Simulation summary

Compound  Symmetry  Method  Energy of formation [eV/atom]
In1 Mo24 Si7  Im-3  DFT-r2SCAN  -0.27
LaPtO3  P21/c  DFT-r2SCAN  -2.19
Ge1 In1 Te3  R-3  r2SCAN+rVV10  -0.27
monoclinic indium tantalate  -  r2SCAN+rVV10  -2.68